Simulation summary

crystal, space group, theory, compression modulus [GPa]
BiMgO2F, P4mm, DFT-r2SCAN, 65
Au1 Mg1 Pd1 Sn1, F-43m, DFT-r2SCAN, 106
Dy3 Os1, Pnma, DFT-r2SCAN, 69
Ga4 Mn3, C2/m, DFT-r2SCAN, 80
In3 Sc10 Te3, P-62m, DFT-r2SCAN, 73
Hf2Rh2Cu2InAl, P-4m2, DFT-r2SCAN, 166
La1 O4 Sc2, Fd-3m, DFT-r2SCAN, 147
Au1 Sc4 Zn3, P4/mmm, DFT-r2SCAN, 89